DFT results

We ran the Wannier-Mott model (on r2SCAN's masses and permittivity) on the magnesium gallium nitride Mg$_3$Ga$_3$N$_5$ (P2/m, monoclinic) and found that its exciton binding energy E$_b$ (Wannier–Mott model) is 0.073 eV and its Wannier-Mott exciton radius is 18.8 angstrom.